First-principles data

| Crystal | Space group | Theory | Result |
|---|---|---|---|
| Ni-Sn compound NiSn | Pm-3m, #221 | CHGNet 0.3.0 (machine-learned potential) | elastic stiffness coefficient c11 81.59 GPa; elastic stiffness coefficient c12 74.23 GPa; elastic stiffness coefficient c13 75.96 GPa; elastic stiffness coefficient c33 73.94 GPa; elastic stiffness coefficient c44 -20.27 GPa |
| Fe-Pt-Ag compound FePt6Ag | P4/mmm, #123 | r2SCAN-L | magnetization M 0.55 μ_B/atom |